{"formula": "alpha-cristobalite SiO2 (101) surface carrying 4.9 × 10¹⁴ single silanols/cm²", "case": "band of the O-H stretch of weakly hydrogen-bonded OH bonded to Si (one mode per cell) at the reacting site before the step O-SiMe3* + ZrCp(NMe2)3 → O-Zr(C5H5)(NMe2)2* + SiMe3(NMe2) (earlier: SiMe3(NMe2) binds at O-H and loses NMe2 as HNMe2), computational cell 1.6 nm² in area", "xc": "r²SCAN+rVV10", "remark": "such values missed their lab check in r2SCAN+rVV10", "harmonic wavenumber [1/cm]": 3695, "ω_harm (D in place of H) [1/cm]": 2691}
{"formula": "amorphous Ga-Zn-O with Ga:Zn = 2:1", "case": "Zn atom (bonded to 4 O; 3.00 Å from the defect) at an O vacancy with one H 2.2 Å away (charge -1; as H on metal; the missing O was bonded to 2 Ga and 1 Zn; the metals nearest to the vacant site are Ga at 1.2 Å, Zn at 1.9 Å, Ga at 2.4 Å, Ga at 2.7 Å and Zn at 3.1 Å)", "xc": "LAK on r²SCAN geometries", "remark": "such values missed their lab check; a learned potential made the glass; metals trap two of the electrons", "⁶⁷Zn NQCC (C_Q) [MHz]": -17.1}
{"formula": "non-crystalline La2Hf2O7", "case": "reaction Hf-O + HF → Hf-F + H-O of one molecule with one Hf-O bond, single site picked for low TS energy, d(Hf–O) = 2.03 Å, attacked Hf coordination 6 O, leaving O coordination 1 Hf + 3 La, angles to the bond at that O = 87°, 95°, 96°", "xc": "r²SCAN+rVV10", "remark": "this method missed its lab check on reaction energies; a learned potential made the glass; other bonds change too; the search is unsure in glasses with a metal; the molecule falls apart with no barrier; the attacked bond doesn't fully break; the energy may include a settling of the glass", "overall reaction energy from the free gas molecule and guest-free glass to the product (negative if downhill) [eV]": -1.49}
{"formula": "monoclinic HfO2", "case": "W on the Hf site next to a vacancy on the Hf sublattice, N↑ − N↓ equivalent to 0 μB at q = 0 and 1 μB at q = -1", "xc": "DD-r²SCAN", "remark": "one charge is never the lowest (negative U)", "acceptor level (−/0) above Ev [eV]": 1.69, "acceptor level (−/0) below Ec [eV]": 4.89}
{"formula": "4H-SiC", "sg": "P63mc", "case": "Al on Si's site next to O on C's site, 4H polytype, charge 0, spin 1/2, on the hexagonal site of C and the quasi-cubic site of Si, about C1 symmetry, nucleus: Si with 3 C at 1.85 to 1.86 Å, with the most spin", "xc": "HSE06", "Voronoi atomic spin population ρ [electrons]": 0.451, "s-orbital spin population in the atom's PAW sphere [electrons]": 0.042, "p-orbital spin population in the atom's PAW sphere [electrons]": 0.194, "d contribution to the site's PAW-sphere spin magnetisation [electrons]": -0.001}
{"formula": "gas-phase dissociation Pt(CO)3(PMe3)⁺ → Pt(CO)3 + PMe3⁺", "xc": "ωB97M-V//ωB97X-D3(BJ)", "remark": "not checked against measurements", "energy of dissociation at 0 K [eV]": 1.90}
{"formula": "an O vacancy near the interface of monoclinic HfO2(001) on amorphous SiO2", "case": "6.0 Å into the amorphous SiO2 from interface 1, total charge 0, reaction: Si-Si + HCl → Si-Cl + H-Si", "xc": "HISS", "remark": "one path at one site in one model; not checked against measurements", "TS energy referenced to the separated reactants, neutral site and gas-phase HCl [eV]": 1.85, "final-state energy relative to the isolated neutral site and gas-phase HCl [eV]": -0.30}
{"formula": "a single Au adatom on Ir(110)", "xc": "transition-state theory on RPBE with PBEsol's prefactor", "remark": "the same calculation in r2SCAN+rVV10 missed its lab check on barriers", "k_hop per path along the easiest direction (T = 25 °C) [s⁻¹]": 570000, "k_hop per path along the easiest direction (T = 100 °C) [s⁻¹]": 1.1e+07, "k_hop per path along the easiest direction (T = 250 °C) [s⁻¹]": 3.5e+08, "k_hop per path along the easiest direction (T = 400 °C) [s⁻¹]": 2.3e+09}